Compound  Symmetry  System  experiment  Functional  Remark  Result
C  Fd-3m  +1.6% uniaxial deformation along [001], cell otherwise fixed  unstrained C (diamond, Fd-3m): highest zone-centre phonon = 1332 cm⁻¹ (single crystal, Raman)  GGA-PBEsol  without LO-TO splitting  top zone-centre optical mode 1293 1/cm
TiAlN2  P4/mmm  -  -  GGA-PBEsol  -  Debye temperature from elastic constants 1012 K
CuAl2  P-3m1  -  -  GGA-PBEsol  doubtful  ⟨vF⟩ 9.287 10⁵ m/s
Cu  Fm-3m  +2% uniaxial strain along [111]  unstrained Cu (Fm-3m): plasma energy = 9 eV (approximate, Drude plasma energy), plasma energy = 9.04 eV (unscreened Drude value)  r²SCAN  -  density of states N(E) averaged over approximately EF ± 0.2 eV 0.286 states/eV per atom; ⟨vF⟩ 11.39 10⁵ m/s; intraband plasma frequency ωp (isotropic average) 9.215 eV; ab-plane unscreened plasma frequency 9.229 eV; Drude plasma energy ħω_p along the c axis 9.188 eV; direction-averaged ρλ 6.633 10⁻¹⁶ Ω m²
hcp Ag  P63/mmc  started as hcp  Ag (phase not stated): band gap = 0 eV (a metal, no gap)  GGA-PBEsol  -  computed Eg 0.00 eV
Al4P3As  R3m  -  -  r²SCAN  -  atomic volume 21.1 A^3/atom
SnPbTe2  P4/mmm  -  -  GGA-PBEsol  -  mass density 7.487 g/cm3; mean NN distance 3.181 angstrom; mean nearest-neighbour (NN) distance of lead for a coordination number of 6 3.182 angstrom; mean nearest-neighbour (NN) distance of tin for a coordination number of 6 3.182 angstrom
ZrNi2Si2  I4/mmm  -  -  PET-OMAD-S (machine-learned potential)  -  K0 167 GPa